DFT results

PBEsol gives Pb₄HgTe₅ (I4/mmm, No. 139) (ε_biax = +2% in the (001) plane, all other strains zero) (remark: doubtful: the average over energy may be far from the value at the Fermi level itself, and can even change the other way) a density of states N(E) averaged over approximately EF ± 0.2 eV of 0.199 states/eV per atom.
r2SCAN predicts that La2YCu3O6 (C2/m) has a computed bandgap of 2.85 eV.
LDA predicts that ScV2 (P6/mmm) (+2% biaxial strain in the (0001) plane) (remark: doubtful) has an E_strained − E_unstrained of 9.206 meV/atom.
MS-B86bl gives Ba₂AuN (R3m, No. 160) a hole eff. mass (directional harmonic avg.) of 1.342 m_e and a relative energy E_rel (reference: R-3m structure) of 2.01 meV/atom.